First-principles data

| Formula | Symmetry | Theory | Remark | Magnetization M [μ_B/atom] |
|---|---|---|---|---|
| Ba2CeNbO6 | C2/m | r2SCAN+U | the magnetic order is undecided | 0.10 |
| C2EuO6Rb | R-3, No. 148 | DFT (r2SCAN) | the magnetic order is undecided | 0.60 |